DFT results

1. magnesium chromium iodide Mg2CrI6 (C2/m): r2SCAN+U+rVV10 chromium 3d occupation number per atom 4.7, band center ε_3d − E_VBM of occupied Cr states -1.94 eV, iodine 5p occupation number per atom 5.5, band center ε_5p − E_VBM of occupied I states -2.72 eV
2. calcium gallium aluminum silicide Ca3GaAlSi2 (Imm2): r²SCAN gallium 4s occupation number per atom 1.2, band center ε_4s − EF of occupied Ga states -7.19 eV, gallium 4p occupation number per atom 2.8, band center ε_4p − EF of occupied Ga states -2.92 eV, aluminum 3p occupation number per atom 2.6, band center ε_3p − EF of occupied Al states -3.06 eV
3. rubidium yttrium actinium selenide Rb3Y2AcSe6 (C2/m): r2SCAN+rVV10 selenium 4p occupation number per atom 4.9, band center ε_4p − E_VBM of occupied Se states -1.26 eV
4. C12H18BaN8O10 (C2): r2SCAN+rVV10 nitrogen 2p occupation number per atom 3.2, band center ε_2p − E_VBM of occupied N states -6.35 eV, hydrogen 1s occupation number per atom 0.6, band center ε_1s − E_VBM of occupied H states -6.78 eV
5. V-Ru-Rh compound V2RuRh9 (P4/mmm): r²SCAN vanadium 3d occupation number per atom 3.7, band center ε_3d − EF of occupied V states -2.45 eV, ruthenium 4d occupation number per atom 7.1, band center ε_4d − EF of occupied Ru states -3.04 eV, rhodium 4d occupation number per atom 8.2, band center ε_4d − EF of occupied Rh states -3.24 eV
6. rammelsbergite (NiAs2): r²SCAN nickel 3d occupation number per atom 8.7, band center ε_3d − EF of occupied Ni states -2.90 eV, arsenic 4s occupation number per atom 1.7, band center ε_4s − EF of occupied As states -11.27 eV, arsenic 4p occupation number per atom 3.4, band center ε_4p − EF of occupied As states -3.81 eV
7. potassium promethium terbium sulfide K3Pm2TbS6 (C2/m): r2SCAN+rVV10 potassium 3p occupation number per atom 6.0, band center ε_3p − E_VBM of occupied K states -12.63 eV, promethium 5d occupation number per atom 1.8, terbium 5d occupation number per atom 1.8, sulfur 3p occupation number per atom 4.9, band center ε_3p − E_VBM of occupied S states -1.33 eV
8. B8 La2 O15 (P2/c): r²SCAN oxygen 2p occupation number per atom 4.9, band center ε_2p − E_VBM of occupied O states -3.51 eV
9. Zn2SnO4 (Cmmm): r²SCAN oxygen 2p occupation number per atom 5.2, band center ε_2p − E_VBM of occupied O states -2.94 eV
10. potassium thallium magnesium bromide K3Tl3MgBr8 (R-3m): r2SCAN+rVV10 potassium 3p occupation number per atom 6.0, band center ε_3p − E_VBM of occupied K states -12.37 eV, thallium 6s occupation number per atom 2.0, band center ε_6s − E_VBM of occupied Tl states -3.45 eV, thallium 6p occupation number per atom 0.8, bromine 4p occupation number per atom 5.6
11. YMn6AlGe5 (P-6m2): r²SCAN yttrium 4d occupation number per atom 2.4, band center ε_4d − EF of occupied Y states -2.97 eV, manganese 3d occupation number per atom 5.8, band center ε_3d − EF of occupied Mn states -2.37 eV, aluminum 3p occupation number per atom 2.2, band center ε_3p − EF of occupied Al states -3.66 eV
12. magnesium vanadium oxide MgV3O6 (P1): r2SCAN+U vanadium 3d occupation number per atom 3.1, band center ε_3d − E_VBM of occupied V states -3.16 eV, oxygen 2p occupation number per atom 5.0, band center ε_2p − E_VBM of occupied O states -4.73 eV
13. Hf1 Po1 (P63/mmc): r²SCAN hafnium 5d occupation number per atom 3.3, band center ε_5d − EF of occupied Hf states -2.63 eV, polonium 6p occupation number per atom 4.2, band center ε_6p − EF of occupied Po states -4.66 eV
14. rubidium cadmium aluminum fluoride RbCdAlF6 (Imma): r²SCAN fluorine 2p occupation number per atom 5.7, band center ε_2p − E_VBM of occupied F states -2.06 eV
15. TiPd8Ge2 (C2/m): r²SCAN germanium 4p occupation number per atom 2.7, band center ε_4p − EF of occupied Ge states -4.13 eV
16. yttrium copper sulfide Y7CuS5 (Cmcm): r²SCAN yttrium 4d occupation number per atom 2.1, copper 3d occupation number per atom 9.7, band center ε_3d − EF of occupied Cu states -3.06 eV, sulfur 3p occupation number per atom 4.6, band center ε_3p − EF of occupied S states -5.43 eV
17. La-Fe-Ga compound La11Fe4Ga9 (Cmmm): r²SCAN lanthanum 5d occupation number per atom 2.3, band center ε_5d − EF of occupied La states -1.89 eV, lanthanum 4f occupation number per atom 0.2, band center ε_4f − EF of occupied La states -1.12 eV, iron 3d occupation number per atom 6.7, band center ε_3d − EF of occupied Fe states -2.14 eV
18. hafnium titanium germanide HfTiGe4 (Amm2): r²SCAN hafnium 5d occupation number per atom 3.3, band center ε_5d − EF of occupied Hf states -3.29 eV, titanium 3d occupation number per atom 3.0, band center ε_3d − EF of occupied Ti states -2.32 eV, germanium 4s occupation number per atom 1.4, band center ε_4s − EF of occupied Ge states -9.29 eV
19. tin phosphide SnP15 (P-1): r2SCAN+rVV10 tin 5s occupation number per atom 1.8, band center ε_5s − EF of occupied Sn states -6.47 eV, tin 5p occupation number per atom 2.0, band center ε_5p − EF of occupied Sn states -4.19 eV, phosphorus 3p occupation number per atom 3.3, band center ε_3p − EF of occupied P states -5.25 eV
20. scheelite-type EuMoO4: r²SCAN europium 5d occupation number per atom 0.8, band center ε_5d − EF of occupied Eu states -6.27 eV, europium 4f occupation number per atom 6.7, band center ε_4f − EF of occupied Eu states -0.21 eV, molybdenum 4d occupation number per atom 3.5, band center ε_4d − EF of occupied Mo states -7.21 eV
21. Pt-In-Ga compound PtInGa (P-62m): r²SCAN platinum 5d occupation number per atom 9.0, band center ε_5d − EF of occupied Pt states -3.96 eV, indium 5s occupation number per atom 1.1, band center ε_5s − EF of occupied In states -5.91 eV, indium 5p occupation number per atom 1.9, band center ε_5p − EF of occupied In states -4.48 eV
22. Mg-Fe-Rh compound MgFe3Rh4 (R-3m): r²SCAN iron 3d occupation number per atom 6.4, band center ε_3d − EF of occupied Fe states -4.16 eV, rhodium 4d occupation number per atom 8.5, band center ε_4d − EF of occupied Rh states -3.06 eV
23. Ba8 O14 Pt1 Si2 (C2/m): r²SCAN oxygen 2p occupation number per atom 5.2, band center ε_2p − E_VBM of occupied O states -2.72 eV
24. rubidium potassium zinc fluoride Rb2KZnF6 (I4/m): r²SCAN rubidium 4p occupation number per atom 6.0, band center ε_4p − EF of occupied Rb states -7.81 eV, potassium 3p occupation number per atom 6.0, band center ε_3p − EF of occupied K states -10.07 eV, zinc 3d occupation number per atom 9.7, band center ε_3d − EF of occupied Zn states -4.64 eV
25. Ru-Rh-Pt-Ga compound RuRh2PtGa4 (R-3m): r²SCAN ruthenium 4d occupation number per atom 7.6, band center ε_4d − EF of occupied Ru states -2.76 eV, rhodium 4d occupation number per atom 8.4, band center ε_4d − EF of occupied Rh states -3.28 eV, platinum 5d occupation number per atom 9.0, band center ε_5d − EF of occupied Pt states -4.57 eV
26. La-Mg-Pd-Pt compound La2Mg4PdPt (Amm2): r²SCAN lanthanum 5d occupation number per atom 2.6, band center ε_5d − EF of occupied La states -1.92 eV, lanthanum 4f occupation number per atom 0.2, band center ε_4f − EF of occupied La states -1.63 eV, palladium 4d occupation number per atom 9.5, band center ε_4d − EF of occupied Pd states -3.37 eV
27. palladium tin oxide Pd3SnO6 (Cmmm): r²SCAN palladium 4d occupation number per atom 8.3, band center ε_4d − EF of occupied Pd states -3.42 eV, tin 5s occupation number per atom 0.8, band center ε_5s − EF of occupied Sn states -7.79 eV, tin 5p occupation number per atom 0.9, band center ε_5p − EF of occupied Sn states -5.67 eV
28. Ge1 Se1 (R-3m): r2SCAN+rVV10 germanium 4s occupation number per atom 1.6, band center ε_4s − E_VBM of occupied Ge states -8.63 eV, germanium 4p occupation number per atom 2.2, selenium 4p occupation number per atom 4.3, band center ε_4p − E_VBM of occupied Se states -4.20 eV
29. Fe2PtO6 (Pnnm): r2SCAN+U iron 3d occupation number per atom 5.6, band center ε_3d − EF of occupied Fe states -5.86 eV, platinum 5d occupation number per atom 7.3, band center ε_5d − EF of occupied Pt states -4.53 eV, oxygen 2p occupation number per atom 4.9, band center ε_2p − EF of occupied O states -3.46 eV
30. Cm6ZrO12 (R-3): r²SCAN occupation number n_6d per Cm atom 1.2, Cm 6d band centre vs. EF (occupied states) -3.57 eV, occupation number n_5f per Cm atom 7.0, Cm 5f band centre vs. EF (occupied states) -1.60 eV, zirconium 4d occupation number per atom 1.7, band center ε_4d − EF of occupied Zr states -3.82 eV
31. V2OF7 (Pc): r2SCAN+U+rVV10 vanadium 3d occupation number per atom 2.7, band center ε_3d − E_VBM of occupied V states -4.77 eV, oxygen 2p occupation number per atom 4.5, band center ε_2p − E_VBM of occupied O states -3.68 eV, fluorine 2p occupation number per atom 5.5, band center ε_2p − E_VBM of occupied F states -4.20 eV
32. yttrium platinum arsenide Y2PtAs2 (P63mc): r²SCAN yttrium 4d occupation number per atom 1.9, band center ε_4d − EF of occupied Y states -3.18 eV, platinum 5d occupation number per atom 8.9, band center ε_5d − EF of occupied Pt states -3.79 eV, arsenic 4s occupation number per atom 1.5, band center ε_4s − EF of occupied As states -11.42 eV